ωB97X-D3(BJ) gives the gas-phase abstraction MoO2Cl2 + H → MoO2Cl + HCl an activation entropy at 298 K and 1 bar relative to the separated reactants on the doublet surface of -95.8 J/(mol K) and a change in zero-point energy on going from the free reactants to the doublet transition state of 5.6 kJ/mol.

ωB97X-D3(BJ) predicts that the gas-phase abstraction GeCl4 + SiCl3 → GeCl3 + SiCl4 has an activation entropy at 298 K and 1 bar relative to the separated reactants on the doublet surface of -142.0 J/(mol K) and a change in zero-point energy on going from the free reactants to the doublet transition state of -0.9 kJ/mol.

ωB97X-D3(BJ) predicts that the gas-phase reaction Hf(CH3O)(MeCp)2(CH3) + HOSiH2OSiH2OH → Hf(OSiH2OSiH2OH)(CH3O)(MeCp)2 + CH4 (second reactant: a molecular model of a pair of neighbouring silanols; surface modeled: silica) has an entropy of activation at 298 K with respect to the free reactants (singlet channel, 1 bar standard state) of -246.8 J/(mol K) and a zero-point energy correction to the activation enthalpy from separated reactants (singlet pathway) of 5.5 kJ/mol.

ωB97X-D3(BJ) predicts that the gas-phase oxidative addition RhCp + CH3OH → RhH(CH3O)Cp has a triplet-path activation entropy from the free reactants (298 K, 1 bar) of -139.8 J/(mol K) and a zero-point correction to the triplet barrier height measured from the separated reactants of -9.2 kJ/mol.

ωB97X-D3(BJ) predicts that the formation of CpNiH and CH2CHCH2SiH2SiH3 from CpNi(allyl) and Si2H6 by gas-phase ligand exchange has an entropy of activation at 298 K with respect to the free reactants (singlet channel, 1 bar standard state) of -157.2 J/(mol K) and a zero-point energy correction to the activation enthalpy from separated reactants (singlet pathway) of 2.4 kJ/mol.

ωB97X-D3(BJ) predicts that the gas-phase reaction CoCp(CO)2 + C6H5OH → Co(OC6H5)(CO)2 + CpH (second reactant: a molecular model of a phenolic hydroxyl; surface modeled: an oxidised carbon mask, or a resist) has a triplet-path activation entropy from the free reactants (298 K, 1 bar) of -155.4 J/(mol K) and a zero-point correction to the triplet barrier height measured from the separated reactants of -19.6 kJ/mol.

ωB97X-D3(BJ) predicts that the gas-phase insertion SiH2Cl2 + SiCl2 → SiHCl2SiHCl2 has an entropy of activation at 298 K with respect to the free reactants (singlet channel, 1 bar standard state) of -160.6 J/(mol K) and a zero-point energy correction to the activation enthalpy from separated reactants (singlet pathway) of -2.5 kJ/mol.

ωB97X-D3(BJ) predicts that the vapor-phase conversion of PtCl2(CO)2 and SiCl3 into PtCl(CO)2 and SiCl4 by an abstraction mechanism has an activation entropy at 298 K and 1 bar relative to the separated reactants on the doublet surface of -173.5 J/(mol K) and a change in zero-point energy on going from the free reactants to the doublet transition state of -0.7 kJ/mol.

ωB97X-D3(BJ) gives the homogeneous gas reaction in which SiHCl3 and Al(C2H5)3 swap ligands to yield SiHCl2CH2CH3 and Al(C2H5)2Cl an entropy of activation at 298 K with respect to the free reactants (singlet channel, 1 bar standard state) of -205.0 J/(mol K) and a zero-point energy correction to the activation enthalpy from separated reactants (singlet pathway) of 9.3 kJ/mol.

ωB97X-D3(BJ) predicts that the gas-phase oxidative addition Ir(acac)(cod) + H2O → IrH(acac)(cod)(OH) (acac: acetylacetonate, cod: 1,5-cyclooctadiene) has an entropy of activation at 298 K with respect to the free reactants (singlet channel, 1 bar standard state) of -145.9 J/(mol K) and a zero-point energy correction to the activation enthalpy from separated reactants (singlet pathway) of 0.0 kJ/mol.

ωB97X-D3(BJ) gives the homogeneous gas reaction in which CrO2Cl2 and Si2H6 swap ligands to yield CrH(O)2Cl and SiH3SiH2Cl an entropy of activation at 298 K with respect to the free reactants (singlet channel, 1 bar standard state) of -151.9 J/(mol K) and a zero-point energy correction to the activation enthalpy from separated reactants (singlet pathway) of 3.4 kJ/mol.

ωB97X-D3(BJ) gives the vapor-phase conversion of WF6 and CH3 into WF5 and CH3F by an abstraction mechanism an activation entropy at 298 K and 1 bar relative to the separated reactants on the doublet surface of -99.3 J/(mol K) and a change in zero-point energy on going from the free reactants to the doublet transition state of 9.7 kJ/mol.

ωB97X-D3(BJ) predicts that the gas-phase reaction Si(CH3)3(NHSi(CH3)3) + SiCl(OSiH3)3 → SiCl(CH3)3 + Si(CH3)3(NHSi(OSiH3)3) (second reactant: a molecular model of a chloride; surface modeled: silica) has an entropy of activation at 298 K with respect to the free reactants (singlet channel, 1 bar standard state) of -266.1 J/(mol K) and a zero-point energy correction to the activation enthalpy from separated reactants (singlet pathway) of 14.0 kJ/mol.

ωB97X-D3(BJ) gives the gas-phase reaction MoCl5 + Si(NH2)(OSiH3)3 → Mo(NHSi(OSiH3)3)Cl4 + HCl (second reactant: a molecular model of an amino group on oxide; surface modeled: silicon oxynitride) an activation entropy at 298 K and 1 bar relative to the separated reactants on the doublet surface of -216.9 J/(mol K) and a change in zero-point energy on going from the free reactants to the doublet transition state of -7.0 kJ/mol.

ωB97X-D3(BJ) gives the homogeneous gas reaction in which Pt(CH2CHCH2)2 and Al(CH3)3 swap ligands to yield Pt(CH2CHCH2)(CH3) and Al(CH2CHCH2)(CH3)2 an entropy of activation at 298 K with respect to the free reactants (singlet channel, 1 bar standard state) of -197.9 J/(mol K) and a zero-point energy correction to the activation enthalpy from separated reactants (singlet pathway) of 8.2 kJ/mol.

ωB97X-D3(BJ) gives the gas-phase protolysis Ni(CH2CHCH2)Cp + CH3OH → Ni(CH2CHCH2)(CH3O) + CpH an entropy of activation at 298 K with respect to the free reactants (singlet channel, 1 bar standard state) of -162.9 J/(mol K) and a zero-point energy correction to the activation enthalpy from separated reactants (singlet pathway) of -8.2 kJ/mol.

ωB97X-D3(BJ) predicts that the homogeneous gas reaction in which IrF6 and AlCl3 swap ligands to yield IrClF5 and AlCl2F has an activation entropy at 298 K and 1 bar (from separated reactants, quartet path) of -138.2 J/(mol K) and a zero-point contribution to the activation enthalpy (from separated reactants, quartet path) of -0.5 kJ/mol.

ωB97X-D3(BJ) gives the homogeneous gas reaction in which AlF3 and Si2H6 swap ligands to yield AlHF2 and SiH3SiH2F an entropy of activation at 298 K with respect to the free reactants (singlet channel, 1 bar standard state) of -147.5 J/(mol K) and a zero-point energy correction to the activation enthalpy from separated reactants (singlet pathway) of 6.0 kJ/mol.

ωB97X-D3(BJ) predicts that the gas-phase silylation Ni(CH2CHCH2)Cp + Si2H6 → Ni(SiH3)Cp + SiH3CH2CHCH2 has an entropy of activation at 298 K with respect to the free reactants (singlet channel, 1 bar standard state) of -170.1 J/(mol K) and a zero-point energy correction to the activation enthalpy from separated reactants (singlet pathway) of 7.3 kJ/mol.

ωB97X-D3(BJ) predicts that the gas-phase oxidative addition CoCp(CO) + SiH2Cl2 → Co(SiH2Cl)CpCl(CO) has a triplet-path activation entropy from the free reactants (298 K, 1 bar) of -170.8 J/(mol K) and a zero-point correction to the triplet barrier height measured from the separated reactants of 0.6 kJ/mol.

ωB97X-D3(BJ) predicts that the gas-phase reaction Mo(CO)5 + cyclo[NHSiH2NHSiH2] → MoH(cyclo[NSiH2NHSiH2])(CO)5 (second reactant: a molecular model of a silazane ring of two Si; surface modeled: silicon nitride) (remark: a structure keeps a stray imaginary mode) has an entropy of activation at 298 K with respect to the free reactants (singlet channel, 1 bar standard state) of -156.8 J/(mol K) and a zero-point energy correction to the activation enthalpy from separated reactants (singlet pathway) of -11.3 kJ/mol.

ωB97X-D3(BJ) gives the gas-phase reaction Ti(N(CH3)2)4 + SiH(NH2)3 → TiH(N(CH3)2)3 + Si(NH2)3(N(CH3)2) (second reactant: a molecular model of a hydride on nitride; surface modeled: silicon nitride) an entropy of activation at 298 K with respect to the free reactants (singlet channel, 1 bar standard state) of -208.4 J/(mol K) and a zero-point energy correction to the activation enthalpy from separated reactants (singlet pathway) of 9.7 kJ/mol.

ωB97X-D3(BJ) predicts that the gas-phase oxidative addition Ni(CO)3 + CH4 → NiH(CH3)(CO)3 has an entropy of activation at 298 K with respect to the free reactants (singlet channel, 1 bar standard state) of -132.0 J/(mol K) and a zero-point energy correction to the activation enthalpy from separated reactants (singlet pathway) of -3.5 kJ/mol.

ωB97X-D3(BJ) gives the gas-phase protolysis Ir(C2H4)2Cp + HI → Ir(C2H4)2I + CpH an entropy of activation at 298 K with respect to the free reactants (singlet channel, 1 bar standard state) of -158.5 J/(mol K) and a zero-point energy correction to the activation enthalpy from separated reactants (singlet pathway) of 11.7 kJ/mol.

ωB97X-D3(BJ) gives the gas-phase protolysis Ir(MeCp)(cod) + HCl → Ir(cod)Cl + MeCpH (MeCpH: 1-methylcyclopentadiene, cod: 1,5-cyclooctadiene) an entropy of activation at 298 K with respect to the free reactants (singlet channel, 1 bar standard state) of -150.1 J/(mol K) and a zero-point energy correction to the activation enthalpy from separated reactants (singlet pathway) of 7.1 kJ/mol.

ωB97X-D3(BJ) gives the gas-phase protolysis CoCp2 + HI → CoCpI + CpH an activation entropy at 298 K and 1 bar (from separated reactants, quartet path) of -124.3 J/(mol K) and a zero-point contribution to the activation enthalpy (from separated reactants, quartet path) of 1.2 kJ/mol.

ωB97X-D3(BJ) gives the gas-phase abstraction SnCl2 + SiH3 → SnCl + SiH3Cl an activation entropy at 298 K and 1 bar relative to the separated reactants on the doublet surface of -148.3 J/(mol K) and a change in zero-point energy on going from the free reactants to the doublet transition state of 9.7 kJ/mol.

ωB97X-D3(BJ) predicts that the gas-phase reaction WF6 + C6H5OH → W(OC6H5)F5 + HF (second reactant: a molecular model of a phenolic hydroxyl; surface modeled: an oxidised carbon mask, or a resist) has an entropy of activation at 298 K with respect to the free reactants (singlet channel, 1 bar standard state) of -168.6 J/(mol K) and a zero-point energy correction to the activation enthalpy from separated reactants (singlet pathway) of -3.1 kJ/mol.

ωB97X-D3(BJ) predicts that the gas-phase reaction of TaCl5 with CH3CH(CH3)OH to form Ta(CH3CH(CH3)O)Cl4 by proton transfer and HCl elimination has an entropy of activation at 298 K with respect to the free reactants (singlet channel, 1 bar standard state) of -178.1 J/(mol K) and a zero-point energy correction to the activation enthalpy from separated reactants (singlet pathway) of -9.2 kJ/mol.

ωB97X-D3(BJ) gives the homogeneous gas reaction in which SiH2I2 and Zn(C2H5)2 swap ligands to yield SiH2ICH2CH3 and Zn(C2H5)I an entropy of activation at 298 K with respect to the free reactants (singlet channel, 1 bar standard state) of -192.6 J/(mol K) and a zero-point energy correction to the activation enthalpy from separated reactants (singlet pathway) of 4.5 kJ/mol.

ωB97X-D3(BJ) predicts that the gas-phase formation of Ta(SiH3)(CH3)3Cl and HCl from Ta(CH3)3Cl2 and SiH4 by silylation has an entropy of activation at 298 K with respect to the free reactants (singlet channel, 1 bar standard state) of -139.8 J/(mol K) and a zero-point energy correction to the activation enthalpy from separated reactants (singlet pathway) of 0.8 kJ/mol.

ωB97X-D3(BJ) predicts that the homogeneous gas-phase protolytic reaction between SiH2I2 and N2H4 producing SiH2INHNH2 and HI has an entropy of activation at 298 K with respect to the free reactants (singlet channel, 1 bar standard state) of -163.8 J/(mol K) and a zero-point energy correction to the activation enthalpy from separated reactants (singlet pathway) of -0.3 kJ/mol.